Computed values

Crystal	System	Theory	Remark	Thermodynamically stable charge state for EF at the Al₀.₂₅Ga₀.₇₅N valence band maximum [e]	Favored charge state under n-type-limit conditions, EF = EC of Al₀.₂₅Ga₀.₇₅N [e]
N_O near the interface of the SiO₂-capped polar faces of Al₀.₂₅Ga₀.₇₅N	1.3 Å into amorphous SiO₂ from interface 1 (metal-polar Al₀.₂₅Ga₀.₇₅N(0001)/SiO₂), site bonded to 1 Ga and 2 Si	HSE06	one site in one model; shallow levels aren't counted	1	-1
an N vacancy near the interface of Si3N4 on the polar faces of Al0.25Ga0.75N	5.0 Å into the amorphous Si3N4 from interface 1, the metal face, (0001), of Al0.25Ga0.75N against Si3N4, at a site bonded to 3 Si	r²SCAN	one site in one model; shallow levels aren't counted; includes a wider rearrangement of the stack; its rebonding leaves an atom further out short of a bond	3	-1